DFT (r2SCAN) run on La₆ZnSnN₂ [Fm3̄m] finished: bulk modulus K = 71 GPa
r2SCAN+rVV10 run on Ra₆AgS₅ [P3̄m1] finished: bulk modulus K = 37 GPa
DFT (r2SCAN) run on Fe5Pt3 [Cmmm] finished: bulk modulus K = 201 GPa
DFT (r2SCAN) run on Yb₆Cu₂₂Al [Fm3̄m] finished: bulk modulus K = 96 GPa
DFT (r2SCAN) run on Ru₂PdPt [P2/m] finished: bulk modulus K = 266 GPa
DFT (r2SCAN) run on Mo₈Si₁₅As [P4mm] finished: bulk modulus K = 214 GPa
r2SCAN+rVV10 run on Sr2BeSiF2 [P63/mmc] finished: bulk modulus K = 67 GPa
DFT (r2SCAN) run on ZrRuB [Pmma] finished: bulk modulus K = 232 GPa
DFT (r2SCAN) run on MgWN₂ [P6̄m2] finished: bulk modulus K = 273 GPa
r2SCAN+rVV10 run on Al3SbI6 [Cm] finished: bulk modulus K = 14 GPa
r2SCAN+rVV10 run on Ga3AsO6 [R3m] finished: bulk modulus K = 127 GPa
r2SCAN+rVV10 run on CuHfF7 [P21] finished: bulk modulus K = 78 GPa
r2SCAN+rVV10 run on BaCuGeO [I4/mmm] finished: bulk modulus K = 83 GPa
DFT (r2SCAN) run on Mn₃Fe₉Si₄ [Amm2] finished: bulk modulus K = 130 GPa
DFT (r2SCAN) run on Lu₇NbSn₁₆ [P1̄] finished: bulk modulus K = 70 GPa
r2SCAN+rVV10 run on CsNd₈Co₈Si₈ [Cmmm] finished: bulk modulus K = 24 GPa